Q: What does DD-RSH-CAM give for Re incorporated on the Cu sublattice (Re_Cu) in Cu2O (Pn-3m, no. 224) (remark: this charge state isn't settled)?
A: The distance from the Re atom to its nearest neighbour, O (charge +1) is 2.00 Å, the displacement of the Re atom from the lattice site (charge +1) is 0.00 Å, the distance from the Re atom to its nearest neighbour, O (charge 0) is 2.01 Å and the displacement of the Re atom from the lattice site (charge 0) is 0.00 Å.

Q: What does HSE06 give for Re incorporated on the Hf sublattice (Re_Hf) in ordered Hf0.5Zr0.5O2 (P-1, no. 2) (atomically ordered alloy)?
A: The distance from the Re atom to its nearest neighbour, O (charge +3) is 1.80 Å, the displacement of the Re atom from the lattice site (charge +3) is 0.03 Å, the distance from the Re atom to its nearest neighbour, O (charge +2) is 1.84 Å, the displacement of the Re atom from the lattice site (charge +2) is 0.05 Å, the distance from the Re atom to its nearest neighbour, O (charge +1) is 1.94 Å and the displacement of the Re atom from the lattice site (charge +1) is 0.04 Å.